First-principles data

WSi3C4 (space group P-43m, no. 215) by revPBE → V/N 11.5 Å³/atom
Bi2SbTe3 (space group P3m1), neutral Te vacancy (site 3 of 6), 36-atom cell, from the pure elements by revPBE+D3(BJ) (remark: doubtful: it includes the strain energy of another functional's geometry) → defect formation energy 2.22 eV